At the r2SCAN+rVV10 level, Zr2Se2S [C2/m, #12] shows a total magnetic moment per atom of 0.00 μB per atom.
According to Boltzmann equation in PET-OMat, on a structure that the potential relaxed and DFT didn't, TmCuTe2 [P3m1, #156] (temperature: 300, grain: 20) has a directionally averaged lattice contribution to the thermal conductivity at 300 K (MLFF + BTE) of 2.29 W m-1 K-1, a highest principal lattice thermal conductivity at 300 K from the Peierls–Boltzmann equation with a machine-learned force field of 2.39 W m-1 K-1, a smallest principal value of the MLIP-based BTE lattice thermal conductivity tensor at 300 K of 2.09 W m-1 K-1, a ratio of κ_L along the most conductive direction to that along the least conductive at 300 K (Boltzmann transport, ML interatomic potential) of 1.15, an average isotopically pure lattice thermal conductivity at 300 K (BTE, machine-learning potential) of 2.30 W m-1 K-1 and an average phonon broadening relative to mode frequency at 300 K from the BTE with a machine-learning force field of 3.50 %.
At the DFT-r2SCAN level, Ti2TcAl [Fm-3m, #225] shows a shear modulus G of 72 GPa and a Young's modulus of 188 GPa.
According to DFT-r2SCAN, Nb8Re [I4/mmm, #139] has a formation energy of -0.10 eV atom⁻¹.
According to DFT-r2SCAN, Zn2AlO2N [Cmc2_1, #36] has a formation energy of -1.67 eV atom⁻¹.
At the r2SCAN+rVV10 level, Ca2P2Se6 [P2_1/c, #14] shows a bulk modulus of 37 GPa.
According to DFT-HSE06, ordered Sr0.25Ca0.75O [Pm-3m, #221] has a calculated band gap of 5.02 eV.
According to DFT-r2SCAN, the (105) surface of Ti4Ir3 [I4/mmm] has a surface formation energy of 2.02 J/m^2.
At the DFT-r2SCAN level, Cd4ZnO5 [I-4] shows a formation energy of -1.25 eV atom⁻¹.
At the DFT-r2SCAN level, InOF [Fddd, #70] shows a shear modulus G of 64 GPa and a Young's modulus of 170 GPa.
According to Boltzmann equation in the hybrid HSE06, with Te's mass set to 72.6, NiTeO4 [P21/c] (temperature: 300, grain: 20, mass of: Te, mass: 72.6) (remark: without scattering by spins) has a κ_L along b at 300 K (BTE, HSE06, one element's mass modified) of 15.83 W m-1 K-1, a lattice thermal conductivity along the c axis at 300 K (BTE, HSE06) with the atomic mass of one element altered of 22.65 W m-1 K-1 and a direction-averaged κ_L (20 nm grains, 300 K, HSE06 phonon BTE, one element's mass modified) of 6.77 W m-1 K-1.
According to r2SCAN+rVV10, harmonic, ilmenite-type LiAsO3 [R-3] (element: Li) has a r2SCAN frequency of the lowest optical mode at Γ (negative values denote imaginary frequencies) of 206 1/cm, a highest Γ-point phonon frequency without LO-TO splitting (r2SCAN) of 746 1/cm, a r2SCAN minimum phonon frequency ω_min over cell-doubling modes (< 0 if imaginary) of 53 1/cm, a frequency of the most unstable phonon mode from r2SCAN (negative, or 0 if all modes are stable) of 0 1/cm, a highest frequency in the r²SCAN phonon dispersion of 785 1/cm and an average phonon frequency ⟨ω⟩ calculated with r2SCAN of 448 1/cm.
According to DFT-r2SCAN, tau-Co21Al2B6 has a volume of 9.7 Å³/atom.
At the DFT-PBEsol level, CsCl-type ScZn shows a total magnetic moment per atom of 0.00 μB per atom.
According to rev-vdW-DF2, Ge2Te3 [R-3m, #166] has a total magnetic moment per atom of 0.00 μB per atom.
According to DFT-r2SCAN, SrAl2Si2 [P-3m1, #164] has a current spin polarization (I_maj − I_min)/(I_maj + I_min) of 0.00 %, a min. plasma freq. over all directions of 0.71 eV, a maximum plasma frequency over all directions of 1.37 eV, a ρλ figure of merit of 144.0 10⁻¹⁶ Ω m², a ρ × λ (best axis) of 113.2 10⁻¹⁶ Ω m² and a ρλ along the worst axis of 316.5 10⁻¹⁶ Ω m².